Calculated properties

| Formula | Space group | Case | Method | Density of electronic states g(E) within roughly 0.4 eV on either side of the Fermi level [states/eV per atom] |
|---|---|---|---|---|
| Al1 Cu1 Ga2 Sr1 | I-4m2 | silicon-for-gallium substitution (Si(Ga)), on 1 of 10 sublattice sites | DFT (r2SCAN) | 0.321 |